DFT results

When Sc on BP(001) is calculated with DFT (r2SCAN), the interface energy is -1.59 J/m².